Simulation summary

DFT (PBE) gives AuScO₂ [R3̄m, #166] an average distance from each atom to its closest neighbor of 2.079 angstrom, a cell length a of 3.271 angstrom, a unit-cell edge length c of 18.36 angstrom and an average Sc-site bond length (6 nearest neighbors) of 2.138 angstrom.
DFT (PBE) predicts that K3CuCr2O8 [P-3m1] (on the lattice of K3NaCr2O8) has an average distance from each atom to its closest neighbor of 1.965 angstrom and an average Cu-site bond length (6 nearest neighbors) of 2.270 angstrom.
DFT (PBE) gives ordered Sn₀.₂Si₀.₈C [P3m1, #156] (biaxially strained by -3.6% in the (0001) plane, cell otherwise fixed) an average distance from each atom to its closest neighbor of 1.886 angstrom, a shortest Sn–neighbor distance in the first coordination shell of 2.032 angstrom and a largest Sn–ligand distance in the first coordination shell of 2.177 angstrom.
DFT (PBE) predicts that BaCrSb₂ [I4/mmm, #139] (under uniaxial strain of +2.4% in the [100] direction, other dimensions fixed) has an average distance from each atom to its closest neighbor of 3.058 angstrom, a shortest Sb–neighbor distance in the first coordination shell of 2.749 angstrom and a largest Sb–ligand distance in the first coordination shell of 3.149 angstrom.
DFT (PBE) predicts that a 2D sheet of Pt₃CdSe₄ (same cell size and shape as Pt₃GeSe₄) has an average distance from each atom to its closest neighbor of 2.458 angstrom, a z_max − z_min of the atomic positions of 1.959 angstrom and an average Cd-site bond length (4 nearest neighbors) of 2.715 angstrom.
DFT (r2SCAN) gives a sheet of SnPtS2Se2 (+2% uniaxial strain in its plane, at right angles to a shortest lattice vector, other dimensions held) an average distance from each atom to its closest neighbor of 2.485 angstrom, a z_max − z_min of the atomic positions of 2.862 angstrom, a shortest Se–neighbor distance in the first coordination shell of 2.505 angstrom and a largest Se–ligand distance in the first coordination shell of 2.707 angstrom.
DFT (PBEsol) predicts that a 2D sheet of GeTe has an average distance from each atom to its closest neighbor of 2.696 angstrom, a z_max − z_min of the atomic positions of 3.036 angstrom, a cell length a of 4.168 angstrom, a unit cell dimension b of 4.216 angstrom and an average Te-site bond length (3 nearest neighbors) of 2.812 angstrom.
PBE+D3(BJ) predicts that TaSbBr [P3m1, #156] (same cell size and shape as TaSbI) has an average distance from each atom to its closest neighbor of 2.738 angstrom and an average Br-site bond length (3 nearest neighbors) of 2.704 angstrom.
PBE+D3(BJ) predicts that TaWS₂Se₂ [P3m1, #156] (biaxially strained by +3% in the (0001) plane, cell otherwise fixed) has an average distance from each atom to its closest neighbor of 2.503 angstrom, a shortest S–neighbor distance in the first coordination shell of 2.450 angstrom and a largest S–ligand distance in the first coordination shell of 2.473 angstrom.
DFT (PBE) gives a sheet of NbTe2 (on the lattice of MoTe2) an average distance from each atom to its closest neighbor of 2.799 angstrom, a z_max − z_min of the atomic positions of 3.820 angstrom and an average Nb-site bond length (6 nearest neighbors) of 2.799 angstrom.
DFT (PBEsol) predicts that CsPbBr₂I [P4/mmm, #123] (biaxially strained by +1.6% in the (100) plane, cell otherwise fixed) has an average distance from each atom to its closest neighbor of 3.250 angstrom, a shortest Pb–neighbor distance in the first coordination shell of 2.940 angstrom and a largest Pb–ligand distance in the first coordination shell of 3.192 angstrom.
DFT (PBEsol) gives a sheet of SnSiS2Se2 (+1.2% biaxial strain in its plane) an average distance from each atom to its closest neighbor of 2.440 angstrom, a z_max − z_min of the atomic positions of 2.917 angstrom, a shortest Sn–neighbor distance in the first coordination shell of 2.576 angstrom and a largest Sn–ligand distance in the first coordination shell of 2.668 angstrom.
DFT (PBEsol) gives bcc Fe [Im-3m] (+2.25% uniaxial strain along [110], other dimensions held) an average distance from each atom to its closest neighbor of 2.427 angstrom, a shortest Fe–neighbor distance in the first coordination shell of 2.427 angstrom and a largest Fe–ligand distance in the first coordination shell of 2.464 angstrom.
DFT (PBE) gives LiMnO2 [P2/c] (+4.5% shear strain between [001] and [010]) an average distance from each atom to its closest neighbor of 1.949 angstrom, a shortest Mn–neighbor distance in the first coordination shell of 1.902 angstrom and a largest Mn–ligand distance in the first coordination shell of 1.946 angstrom.
DFT (r2SCAN) predicts that Sc₂InN₃ [I4/mmm, #139] (under uniaxial strain of +1.5% in the [110] direction, other dimensions fixed) has an average distance from each atom to its closest neighbor of 2.237 angstrom, a shortest Sc–neighbor distance in the first coordination shell of 2.216 angstrom and a largest Sc–ligand distance in the first coordination shell of 2.313 angstrom.
DFT (PBE) gives Au2InSnSb2 [R3m] (+1.5% uniaxial strain along [0001], other dimensions held) an average distance from each atom to its closest neighbor of 2.914 angstrom, a shortest Sn–neighbor distance in the first coordination shell of 2.889 angstrom and a largest Sn–ligand distance in the first coordination shell of 3.446 angstrom.
DFT (PBE) gives ordered NiSe₀.₅S₀.₅ [P6̄m2, #187] (same cell size and shape as V₂SeS) an average distance from each atom to its closest neighbor of 2.497 angstrom and an average Ni-site bond length (7 nearest neighbors) of 2.554 angstrom.
DFT (PBE) gives a 2D sheet of GaN an average distance from each atom to its closest neighbor of 1.855 angstrom, a z_max − z_min of the atomic positions of 0.000 angstrom, a cell length a of 3.213 angstrom and an average Ga-site bond length (3 nearest neighbors) of 1.855 angstrom.
DFT (PBE) gives HfZrO4 [Pc] (+1.5% biaxial strain in the (100) plane, other dimensions held) an average distance from each atom to its closest neighbor of 2.071 angstrom, a shortest Zr–neighbor distance in the first coordination shell of 2.054 angstrom and a largest Zr–ligand distance in the first coordination shell of 2.384 angstrom.
DFT (r2SCAN) predicts that HfTiMo₂C₄ [C2/m, #12] (under uniaxial strain of -3% in the [010] direction, other dimensions fixed) has an average distance from each atom to its closest neighbor of 2.139 angstrom, a shortest C–neighbor distance in the first coordination shell of 2.115 angstrom and a largest C–ligand distance in the first coordination shell of 2.340 angstrom.
DFT (PBE) gives GeTiO₄ [Cmmm, #65] (same cell size and shape as GeSiO₄) an average distance from each atom to its closest neighbor of 1.843 angstrom and an average Ti-site bond length (6 nearest neighbors) of 1.882 angstrom.
DFT (PBEsol) gives a 2D sheet of Zr₂P₂ClBr an average distance from each atom to its closest neighbor of 2.637 angstrom, a z_max − z_min of the atomic positions of 7.390 angstrom, a cell length a of 3.807 angstrom and an average P-site bond length (4 nearest neighbors) of 2.557 angstrom.
DFT (PBE) predicts that Al₂InN₃ [P3̄m1, #164] (biaxially strained by +2% in the (0001) plane, cell otherwise fixed) has an average distance from each atom to its closest neighbor of 2.142 angstrom, a shortest Al–neighbor distance in the first coordination shell of 2.100 angstrom and a largest Al–ligand distance in the first coordination shell of 2.133 angstrom.
DFT (PBEsol) predicts that NbZrN₂ [P3m1, #156] (under +0.75% shear between [0001] and [11̄00]) has an average distance from each atom to its closest neighbor of 2.034 angstrom, a shortest N–neighbor distance in the first coordination shell of 1.987 angstrom and a largest N–ligand distance in the first coordination shell of 2.130 angstrom.